Computed values

crystal & symmetry & theory & orbital magnetic moment of copper with spins along the b axis [Bohr magnetons] & orbital magnetic moment of manganese with spins along the b axis [Bohr magnetons] & m_orb(Cu) for M ∥ [−0.16 0 1] [Bohr magnetons] & m_orb(Mn) for M ∥ [−0.16 0 1] [Bohr magnetons] \\
\hline
La2CuMnO6 & C2/m & r2SCAN+SOC & 0.029 & -0.016 & 0.029 & -0.014 \\